Compound & Case & Functional & Remark & Al 2p3/2 core-level shift with respect to the substrate line [eV] & Al 2p3/2 BE shift from the substrate line (initial-state part only) [eV] & Final-state component of the Al 2p3/2 CLS (referenced to the substrate line) [eV] \\
\hline
amorphous Al2O3 with 7.2 OH groups/nm² & surface Al atom (bonded to 5 O, and to O of the adsorbate; 1.9 Å below the adsorbate-free surface's top heavy atom) beside intact adsorbed acetone, coverage 0.90 per nm² & r2SCAN ΔSCF on r2SCAN+rVV10 geometries & one small patch, and a learned potential made the glass; the surface is metastable, as it has a lower form & 0.69 & 0.57 & 0.12 \\